Calculated properties

Si₃H, two-dimensional (2D) nanosheet / LDA / lattice parameter along the a axis 3.812 Å / vertical height h between the lowest and highest atoms 10.03 Å / shortest H–X distance (X in the first shell) 1.507 Å / distance from H to its farthest first-shell neighbor 1.507 Å